{"formula": "cubic Zn₄SeS₃", "sg": "P4̄3m, #215", "case": "Crᵢ center, an ordered alloy", "xc": "DFT-r2SCAN", "remark": "a lower state may be missing", "on-site magnetic moment of Cr in the +1 charge state, integrated over the PAW sphere [μB]": 3.64, "on-site magnetic moment of Cr in the 0 charge state, integrated over the PAW sphere [μB]": 3.36}